First-principles data

DFT-PBEsol gives Hg₂SnGeBi₃P in #1 an enthalpy of formation of 0.13 eV atom⁻¹.

SevenNet-l3i5 (machine-learned potential) predicts that TaMn2P2 in I4/mmm (remark: doubtful: it relaxed to a cell whose proportions differ from the given one's by over 8%) has an enthalpy of formation of -0.52 eV atom⁻¹.

DFT-PBEsol gives Co₂Ni in #164 an enthalpy of formation of 0.00 eV atom⁻¹.

rev-vdW-DF2 predicts that CF₅NS₂ in #2 has an enthalpy of formation of -0.99 eV atom⁻¹.